Calculations on a surface Ni atom (bonded to 4 Si, and to C and Zn of the adsorbate; 0.3 Å above the adsorbate-free surface's top heavy atom) beside intact adsorbed ZnMe2 on pristine NiSi(010) in the Pnma setting with b as the smallest lattice parameter (adsorbed at an areal density of 0.89/nm²) with r²SCAN+rVV10 (remark: the thin slab distorts; the surface is metastable, as it has a lower form; at best metastable, as a reacted form is lower) yield a shortest Ni–Si bond of 2.29 Å, a largest bonded Ni–Si distance of 2.41 Å, a Ni(surface)-C(adsorbate) bond distance of 2.23 Å and a Ni(surface)-Zn(adsorbate) bond distance of 2.51 Å.